Computed values

crystal	space group	system	theory	remark	result
silicon disulfide	-	Ga replacing Si (Ga_{Si}) in a sheet, 6.25% Ga doping	r2SCAN+rVV10	-	vacuum work function 6.62 eV
RhPSe	P213	(001) surface, film 11.6 angstroms in thickness	r2SCAN meta-GGA	-	ionization potential (IP) 5.18 eV
MnBi2S4	P-1	Fe substituting for Mn (site 2 of 2), 1 in 4	HSE06 hybrid DFT	not the ground state	calculated largest energy gap near the Fermi level 1.997 eV; calculated E_LUMO − E_HOMO 1.997 eV; net magnetic moment of the simulation cell (spin only) 19 Bohr magnetons; maximum site-projected spin moment 4.572 Bohr magnetons
NbRh8	I4/mmm	(110) surface, film 11.4 angstroms in thickness	SevenNet-l3i5 (machine-learned potential)	-	surface energy σ 1.81 J/m²
V3Ga2N	P4132	C replacing N (C_{N}), 25% C doping	HSE06 hybrid DFT	-	density of electronic states g(E) within roughly 0.4 eV on either side of the Fermi level 0.377 states/eV per atom
Zr3CrSe6	R-3	W replacing Zr (W_{Zr}) (site 2 of 2), 1 in every 9 substituted	r2SCAN+rVV10	-	density of electronic states g(E) within roughly 0.4 eV on either side of the Fermi level 0.380 states/eV per atom; DOS spin polarization near E_F 25.30 %; net magnetic moment of the simulation cell (spin only) 10.51 Bohr magnetons; maximum site-projected spin moment 3.718 Bohr magnetons
Ti2NbMo3N6	R3	W replacing Ti (W_{Ti}) (site 1 of 2), 1 in every 8 substituted	r2SCAN meta-GGA	-	density of electronic states g(E) within roughly 0.4 eV on either side of the Fermi level 0.357 states/eV per atom
Rh7Ni2	P-31m	-	r2SCAN+rVV10	-	density of electronic states g(E) within roughly 0.4 eV on either side of the Fermi level 1.304 states/eV per atom; DOS spin polarization near E_F -1.60 %; maximum site-projected spin moment 0.913 Bohr magnetons